Computed values

Mg$_{3}$BN$_{3}$ (No. 123); r²SCAN; average linear thermal expansion coefficient at 300 K 11.5 10⁻⁶/K; mean α$_{L}$ (300–1000 K) 13.4 10⁻⁶/K; direction-averaged linear thermal expansivity at 300 K from a full quasi-harmonic calculation 12.2 10⁻⁶/K; average Gruneisen parameter at 300 K 1.52; thermal pressure slope α$_{V}$·K$_{T}$ at 300 K 4.1 MPa/K; zero-point volume expansion 1.08 % of volume
thiospinel CoRh$_{2}$S$_{4}$; r²SCAN; average linear thermal expansion coefficient at 300 K 5.7 10⁻⁶/K; mean α$_{L}$ (300–1000 K) 6.4 10⁻⁶/K; direction-averaged linear thermal expansivity at 300 K from a full quasi-harmonic calculation 5.8 10⁻⁶/K; average Gruneisen parameter at 300 K 0.84; thermal pressure slope α$_{V}$·K$_{T}$ at 300 K 1.8 MPa/K; zero-point volume expansion 0.42 % of volume